Computed values

Task: estimate the GGA-PBEsol result for tetragonal HfTiNbCu (space group P4mm, tetragonal) (remark: without LO-TO splitting).
Answer: highest optical phonon frequency at Γ 245 cm⁻¹

Task: estimate the r2SCAN+D3(BJ) result for trigonal Sc2H2FBr3 (space group P3m1, trigonal) (remark: without LO-TO splitting).
Answer: highest optical phonon frequency at Γ 1255 cm⁻¹

Task: estimate the r²SCAN result for CuMoO4-III (-4.5% biaxial strain parallel to (010), zero out-of-plane strain) (remark: not the ground state; without LO-TO splitting).
Answer: highest optical phonon frequency at Γ 917 cm⁻¹

Q: What does HSE06+D3 give for K2HfI6 (space group R-3) (remark: without LO-TO splitting)?
A: The highest optical phonon frequency at Γ is 150 cm⁻¹.

Q: What does SevenNet-l3i5 (machine-learned potential) give for LaIn2BiTe4 (space group P2/m) (remark: without LO-TO splitting)?
A: The highest optical phonon frequency at Γ is 112 cm⁻¹.

Task: estimate the PET-MAD-S 1.6 (machine-learned potential) result for MAX-phase Nb2GaC ((11-20)-plane biaxial strain: +1.2%) (remark: without LO-TO splitting).
Answer: highest optical phonon frequency at Γ 603 cm⁻¹

Q: What does r²SCAN give for rhombohedral Cd5SSeTe3 (space group R3m, rhombohedral) (ε_[0001] = +0.8%, uniaxial) (remark: without LO-TO splitting)?
A: The highest optical phonon frequency at Γ is 268 cm⁻¹.

Q: What does PET-OMat-S (machine-learned potential) give for rhombohedral RbScTe2 (space group R-3m, rhombohedral) (remark: without LO-TO splitting)?
A: The highest optical phonon frequency at Γ is 224 cm⁻¹.

Task: estimate the GGA-PBEsol result for trigonal Zr4Ga2CN (space group P-3m1, trigonal) (remark: without LO-TO splitting).
Answer: highest optical phonon frequency at Γ 589 cm⁻¹

Q: What does GGA-PBEsol give for MgHg3Te4 (space group P-4m2) (remark: without LO-TO splitting)?
A: The highest optical phonon frequency at Γ is 256 cm⁻¹.

Q: What does HSE06+D3 give for rhombohedral C5N4 (space group R3c, rhombohedral) (remark: without LO-TO splitting)?
A: The highest optical phonon frequency at Γ is 2447 cm⁻¹.

Q: What does HSE give for cubic CuAl (space group Pm-3m, cubic) (+2.4% biaxial strain parallel to (001), zero out-of-plane strain) (remark: without LO-TO splitting)?
A: The highest optical phonon frequency at Γ is 217 cm⁻¹.